First-principles data

| formula | symmetry | functional | remark | result |
|---|---|---|---|---|
| β-cuprous tetrachloroaluminate | - | r2SCAN and r2SCAN+rVV10 | signs depend on the cell's orientation | electronic part of the linear electro-optic coefficient r<sub>33</sub> 0.69 pm/V; electronic part of the linear electro-optic coefficient r<sub>23</sub> -0.38 pm/V; electronic part of the linear electro-optic coefficient r<sub>51</sub> -0.28 pm/V; electronic part of the linear electro-optic coefficient r<sub>13</sub> -0.28 pm/V; electronic part of the linear electro-optic coefficient r<sub>42</sub> -0.37 pm/V |
| Si2(CN2)N2 | Aea2 | r²SCAN | signs depend on the cell's orientation | electronic part of the linear electro-optic coefficient r<sub>33</sub> 0.17 pm/V; electronic part of the linear electro-optic coefficient r<sub>42</sub> -0.33 pm/V; electronic part of the linear electro-optic coefficient r<sub>23</sub> -0.22 pm/V; electronic part of the linear electro-optic coefficient r<sub>51</sub> -0.24 pm/V; electronic part of the linear electro-optic coefficient r<sub>13</sub> -0.25 pm/V |